PBE predicts that a Bi_Si center in β-YPS (C2/m, monoclinic) (1 in 6) has a M_tot per cell of 1 μB and a highest spin moment of any atom of 0.214 μB.